Within rev-vdW-DF2//r²SCAN+rVV10, the etch step (*Si)(*SiH)SiF2 → the surface without it + SiF2(g) (SiF2 leaving; once the site has reacted with 1 HF) on Si(110):H (1 H per top Si) (simulation cell of 1.25 nm²) (remark: r2SCAN+rVV10 missed its lab check on barriers) is found to have a reaction barrier of 1.91 eV and a reverse barrier from the adsorbed products of 0.65 eV.
Within HSE06-D3(BJ)//r²SCAN+rVV10, the reaction AsH3 → AsH2* + H* (opening one of the surface's Si-O bonds) on dried amorphous SiO2, with strained, exposed Si and 1.4 free OH per nm² (1.45 nm² cell) (remark: r2SCAN+rVV10 missed its lab check on barriers; one patch of a glass that a learned potential made; the slab has a lower form) is found to have an ETS − EIS, with the adsorbed state as initial state (IS) of 1.34 eV and a ΔETS (vs. separated reactants) of 0.83 eV.
Within rev-vdW-DF2//r²SCAN+rVV10, the reaction C6H5S* + H2 → PhSH + H* at a full inhibitor layer of benzenethiol (bound by PhSH + NH2* → C6H5S* + NH3; 3.4 per nm²) on a-Si3N4 surface bearing 4.3 NH2 groups and 4.3 NH groups per nm² (A = 1.16 nm² per cell) (remark: r2SCAN+rVV10 missed its lab check on layers' densities and losses; its edge-sharing tetrahedra may be unusually reactive; one patch of a glass that a learned potential made; the slab has a lower form) is found to have an ETS − EIS, with the adsorbed state as initial state (IS) of 2.14 eV, a ΔETS (vs. separated reactants) of 2.07 eV, an energy of the adsorbed products relative to the separated reactants of 0.28 eV, an energy of the separated products relative to the separated reactants of 0.97 eV and a product desorption energy of 0.69 eV.
The etch step (*GeH)(*Si)2SiH + HF(g) → (*Si)2SiHF + *GeH2 (HF breaking the Si-Ge dimer bond) on dimerized Si0.5Ge0.5(100)-(2×1) with all dimer atoms singly capped by hydrogen (Si site with initial bond lengths Si–H 1.49 Å, Si–Si 2.35 and 2.36 Å, Si–Ge 2.46 Å, cleavage of the 2.46 Å bond, 1.22 nm² surface cell) was studied in HSE06-D3(BJ)//r²SCAN+rVV10 (remark: r2SCAN+rVV10 missed its lab check on barriers; one random arrangement of the alloy), where its E(TS) − E(adsorbed reactants) equals 1.48 eV, its transition state energy ETS referenced to the free reactants equals 1.34 eV and its activation energy of the reverse reaction equals 2.36 eV.
The reaction HfCp(OMe)3 → Hf(C5H5)(OMe)2* + OMe* (HfCp(OMe)3 = (cyclopentadienyl)trimethoxohafnium) on clean (110) surface of molybdenum (A = 1.12 nm² per cell) was studied in optB88-vdW//r²SCAN+rVV10 (remark: r2SCAN+rVV10 missed its lab check on barriers), where its ETS − EIS, with the adsorbed state as initial state (IS) equals 0.55 eV and its ΔETS (vs. separated reactants) equals -2.45 eV.
Within optB88-vdW//r²SCAN+rVV10, the reaction BuPO3H2 → O2P(OH)Bu* + H* (by O-H scission; BuPO3H2 = butylphosphonic acid) on clean (0001) surface of ruthenium (A = 1.01 nm² per cell) (remark: r2SCAN+rVV10 missed its lab check on barriers) is found to have an ETS − EIS, with the adsorbed state as initial state (IS) of 0.35 eV and a ΔETS (vs. separated reactants) of -1.22 eV.
Within rev-vdW-DF2//r²SCAN+rVV10, the reaction C5H9O2* + H* → tBuCOOH at a full inhibitor layer of pivalic acid (bound by tBuCOOH + OH* → C5H9O2* + H2O; 3.3 per nm²) on a-HfO2 slab with 6.7 surface OH per nm² (A = 1.19 nm² per cell) (remark: r2SCAN+rVV10 missed its lab check on layers' densities and losses; from a constrained structure, not a true saddle; one patch of a glass that a learned potential made) is found to have a reaction barrier of 0.74 eV.